We ran r2SCAN meta-GGA on the recoil ejection of SiH3 from the surface of initially clean Si(100)-p(2×2) (asymmetric dimers) with 13.5 H/nm² added (SiH$_{3}$ group with 1 Si–Si back-bond and its Si at 0.90 Å below the outermost atom, launched as a whole along the outward normal, 1.18 nm² surface cell, T = 0 K) (remark: Bader's method divides the host's own bonds unreliably) and found that its q$_{Bader}$ of the kicked Si (before the kick) is 1.96 e and its mean Bader charge on the bonded Si neighbors before the kick is 0.59 e.
We ran r2SCAN meta-GGA on the recoil ejection of SiF2 from the surface of H/Si$_{0.5}$Ge$_{0.5}$(100)-(2×1) (1 H per dimer atom) + HF (1.6 nm⁻²) (kick along the outward normal to the group SiF2 as a whole, which has 1 Si-Si and 1 Si-Ge bonds to the surface and whose Si lies 1.45 Å below the highest atom, 1.22 nm² cell at 0 K) (remark: Bader's method divides the host's own bonds unreliably) and found that its q$_{Bader}$ of the kicked Si (before the kick) is 1.64 e, its mean Bader charge on the bonded Ge neighbors before the kick is -0.14 e and its mean Bader charge on the bonded Si neighbors before the kick is 0.10 e.